Simulation summary

- Ag3Au5 in Cmmm: r²SCAN+rVV10 heat of formation -0.07 eV per atom
- TiNbSbO6 in P21/c: DFT-r2SCAN heat of formation -2.63 eV per atom